First-principles data

[DFT-PBEsol] ZnSe2O5 (space group C2/c) (remark: doubtful): orientationally averaged effective hole mass (harmonic average) = 1.820 mₑ
[PBE+U] KBaTiBiO6 (space group #216), at a pressure of 12 GPa (remark: doubtful): orientationally averaged effective hole mass (harmonic average) = 1.205 mₑ
[DFT-PBEsol] Bi2InGaO6 (space group #187), at a pressure of 4.5 GPa: orientationally averaged effective hole mass (harmonic average) = 1.287 mₑ
[DFT (LDA)] α-V2O5 (space group Pmmn), +3% biaxial strain in the (100) plane (remark: doubtful: it relaxed to a cell whose proportions differ from the given one's by over 8%): orientationally averaged effective hole mass (harmonic average) = 2.049 mₑ, E(ε) − E(0) = 9.816 meV/atom, average of the two in-plane principal stresses (tension taken as positive) = 4.339 GPa